Simulation summary

rev-vdW-DF2 run on the reaction Al(CH3)F* → Al(CH3)* + F* on Al-terminated Al3Ti(110) (remark: this method missed its lab check) finished: activation energy from the adsorbed reactant = 0.51 eV
ωB97M-V with measured sublimation enthalpies and rev-vdW-DF2's formation energy of the solid run on reaction 4/3 AlH3(N(CH3)3)(g) + 1/2 [RhCl(CO)2]2(g) → RhAl(s) + 1/3 AlCl3(g) + 4/3 N(CH3)3(g) + 2 CO(g) + 2 H2(g) (remark: this method missed its lab check) finished: ΔH_298K for the reaction = -2.43 eV
transition-state theory on optB88-vdW//r2SCAN+rVV10 run on bare Cu(111) slab, reaction C6H4N3* + H2O → benzotriazole + OH* at a full inhibitor layer of benzotriazole (bound by benzotriazole → C6H4N3* + ½ H2; 4.7 per nm²), 1.48 nm² slab cell, gas phase at 10 Pa (remark: r2SCAN+rVV10 missed its lab check on layers' densities and losses) finished: log10 of the reaction probability at 250 °C = -7.5
rev-vdW-DF2 run on (101)-oriented α-cristobalite SiO2 with 4.9 × 10¹⁴ single ≡Si-OH groups per cm², ordered monolayer of the aminosilane C11H19NSi (O-H* + R-SiMe2(NMe2) → O-SiMe2R* + HNMe2, R = benzyl), surface density 2.45 molecules per nm², 2 in each cell (remark: this kind of calculation missed its lab check; such tilts were far too large) finished: average tilt of the tails away from the perpendicular to the surface = 32.5 deg